{"compound": "YbCu₂Si₂", "space_group": "I4/mmm, #139", "method": "r2SCAN+rVV10", "remark": "doubtful: it includes the strain energy of another functional's geometry", "formation energy [eV/atom]": -0.6}
{"compound": "HfZr₄WN₆", "space_group": "P3m1, #156", "method": "PBEsol", "remark": "without LO-TO splitting", "maximum zone-center phonon frequency (no LO-TO splitting) [1/cm]": 646}